Calculated properties

At the r2SCAN level, the Σ5 (310)[001] symmetric tilt coincidence-site-lattice boundary in CsCl-type IrAl with Mn occupying the Al site (lowest-energy site, one solute atom per 0.85 nm²) shows a smallest Mn-Ir spacing around the Mn solute of 2.75 Å, a smallest Mn-Al spacing around the Mn solute of 2.98 Å, a Bader charge of solute Mn of 0.97 e, a local magnetic moment of the Mn solute from Hirshfeld analysis of 4.01 μB and a Voronoi polyhedral volume of the Mn solute atom of 16.2 Å^3.